compound & space group & method & remark & net moment [μB per atom] \\
\hline
SrFe2AsP & I4mm & r2SCAN & - & 0.0 \\
Ba2TaO4 & I4/mmm & r2SCAN & - & 0.0 \\
NiGa7Al8Sb16 & P1 & PBEsol & - & 0.0 \\
DySbTe3 & R3m & rev-vdW-DF2 & 4f moments left out & 0.0 \\
Tm7Ta8VC16 & P-1 & PBEsol & 4f moments left out & 0.0 \\
AgCd2InS4 & Cm & r2SCAN & - & 0.0 \\
Ti4Nb3Al9 & P4/mmm & r2SCAN & - & 0.0 \\
Sc4TiN5 & I4/m & r2SCAN & - & 0.0 \\
Ag8CoSn3Te4S8 & Fmm2 & r²SCANh & - & 0.1 \\
Sc2HfS4 & Cmmm & r2SCAN & - & 0.0 \\
Ti2VO5 & C2/c & r2SCAN & - & 0.0 \\
CdGa2O4 spinel & - & r2SCAN & - & 0.0 \\